DFT results

| crystal | space group | system | functional | remark | formation energy E_f [eV] |
|---|---|---|---|---|---|
| Ge1 Hf2 O8 Si1 | I4̄m2, #119 | neutral hafnium vacancy (site 2 of 2), relative to the pure elements, supercell of 48 atoms | AM05 | doubtful: it includes the strain energy of another functional's geometry | 18.46 |
| LiAgTaNbO6 | C2 | neutral Nb interstitial, 30-atom cell, from the pure elements | SevenNet-0+D3(BJ) (machine-learned potential) | - | 0.71 |
| S2 Se1 Zn3 | P2₁, #4 | neutral selenium on the sulfur site (site 2 of 2), relative to the pure elements, supercell of 24 atoms | PET-OMAD-S (machine-learned potential) | - | 0.34 |
| As1 Cu1 Si1 Zr1 | P4/nmm, #129 | neutral copper on the arsenic site, relative to the pure elements, supercell of 32 atoms | DFT (LDA) | doubtful: it includes the strain energy of another functional's geometry | 1.87 |
| C4 Ge2 Si5 Sn1 | P3m1, #156 | neutral silicon on the germanium site (3-fold site), relative to the pure elements, supercell of 36 atoms | PET-OMat-S (machine-learned potential) | - | -0.29 |
| N1 Ta1 | P3̄m1, #164 | neutral interstitial hydrogen atom, 36-atom host supercell, N-rich regime | WC | doubtful: it includes the strain energy of another functional's geometry | 1.24 |
| Pt2 Si3 | P6₃/mmc, #194 | neutral platinum vacancy, 30-atom host supercell, Si-rich regime | r2SCAN+rVV10 | doubtful: it includes the strain energy of another functional's geometry | 1.26 |
| Mo1 Re1 S2 Te2 | Imm2, #44 | neutral rhenium self-interstitial, relative to the pure elements, supercell of 24 atoms | DFT (PBEsol) | - | 3.41 |
| C2 Mo1 Si1 | P6₃mc, #186 | neutral interstitial hydrogen atom, relative to the pure elements, supercell of 32 atoms | DFT (PBE) | - | 0.06 |
| InGaTe2 | P4/mmm | neutral Ga-on-Te antisite (next to 4 Ga and 2 In), 32-atom cell, from the pure elements | DFT (PBEsol) | doubtful: it includes the strain energy of another functional's geometry | 1.09 |
| chalcopyrite AgGaS2 | I-42d | neutral Ag-on-Ga antisite, 32-atom cell, from the pure elements | PET-OMat-S+D3(BJ) (machine-learned potential) | - | 2.88 |
| Bi1 Sb1 Se1 Te2 | R3m, #160 | neutral antimony on the bismuth site, (0001) biaxial strain ε = +2.4%, 35-atom cell, relative to the pure elements | MACE-MPA-0+D3(BJ) (machine-learned potential) | - | 0.33 |
| Ge1 Si3 | R3m, #160 | neutral germanium self-interstitial, biaxially strained by +1% in the (0001) plane ({111} in cubic notation), cell of 52 atoms, silicon-rich conditions | MACE-MPA-0 (machine-learned potential) | - | 2.99 |
| CuAu-I ordered InGaAs₂ | P4̄m2, #115 | neutral indium on the gallium site, relative to the pure elements, supercell of 32 atoms | DFT (LDA) | - | 0.18 |
| HfZr3O8 | I-42m | neutral Zr vacancy (site 1 of 2), 24-atom cell, from the pure elements | DFT (LDA) | doubtful: it includes the strain energy of another functional's geometry | 17.57 |
| Ga2 Li1 Pd1 | Fm3̄m, #225 | neutral palladium on the gallium site, relative to the pure elements, supercell of 32 atoms | DFT (PBEsol) | - | -0.16 |
| Mg3 O8 Zn5 | P3m1, #156 | neutral magnesium vacancy (site 3 of 3), relative to the pure elements, supercell of 48 atoms | DFT (PBEsol) | - | 8.46 |
| half-Heusler LuPtBi | F4̄3m, #216 | neutral bismuth on the platinum site, relative to the pure elements, supercell of 24 atoms | DFT (PBE) | doubtful: it includes the strain energy of another functional's geometry | 6.70 |
| TiHfCN | P4/mmm | neutral Ti vacancy, 32-atom cell, from the pure elements | PET-OMAD-S (machine-learned potential) | - | 4.85 |
| S1 Se1 Zr1 | Imma, #74 | neutral selenium vacancy, relative to the pure elements, supercell of 24 atoms | DFT (r2SCAN) | - | 3.09 |
| Ag2 K2 Se1 Te1 | P4mm, #99 | neutral silver self-interstitial, relative to the pure elements, supercell of 24 atoms | PBE+D4 | doubtful: it includes the strain energy of another functional's geometry | 2.02 |
| CuGaSTe | R3m | neutral Te-on-S antisite, 28-atom cell, from the pure elements | vdW-DF-cx | doubtful: it includes the strain energy of another functional's geometry | 1.23 |
| Li2 Nb1 O6 Ta1 | R3, #146 | neutral niobium vacancy, relative to the pure elements, supercell of 40 atoms | DFT (PBE) | doubtful: it includes the strain energy of another functional's geometry | 17.21 |
| Al2 As1 Sb1 | P4̄m2, #115 | neutral antimony vacancy, relative to the pure elements, supercell of 32 atoms | LAK | doubtful: it includes the strain energy of another functional's geometry | 3.60 |
| Ag1 Fe1 Ga4 Se8 | C2, #5 | neutral selenium vacancy (site 2 of 4), relative to the pure elements, supercell of 28 atoms | DFT (PBE) | doubtful | 1.78 |
| Cd1 S3 Se1 Zn3 | Cm, #8 | neutral zinc on the cadmium site, 32-atom supercell, +1.6% in-plane biaxial strain, (001)-oriented in the ordered crystal's frame, pure-element reservoirs | DFT (LDA) | doubtful: it includes the strain energy of another functional's geometry | 0.03 |
| C3 Ga3 Sc1 | P6₃/mmc, #194 | neutral gallium on the scandium site, relative to the pure elements, supercell of 56 atoms | DFT (r2SCAN) | - | 4.70 |
| C1 N1 Nb2 | P3̄m1, #164 | neutral interstitial boron atom, relative to the pure elements, supercell of 48 atoms | PET-OMAD-S (machine-learned potential) | - | 2.20 |
| YGaAl2N4 | P-42m | neutral Ga-on-Al antisite, 32-atom cell, from the pure elements | DFT (PBE) | - | 1.72 |
| Co2 Ni1 Si6 | Immm, #71 | neutral cobalt on the nickel site, relative to the pure elements, supercell of 36 atoms | PET-OMat-S (machine-learned potential) | - | -0.08 |
| Ni1 Pd1 Si4 | R3̄m, #166 | neutral palladium self-interstitial, relative to the pure elements, supercell of 24 atoms | DFT (r2SCAN) | doubtful: it includes the strain energy of another functional's geometry | 1.49 |
| As1 Ga1 In1 Sb1 | R3m, #160 | neutral gallium vacancy, relative to the pure elements, supercell of 28 atoms | DFT (PBE) | - | 1.97 |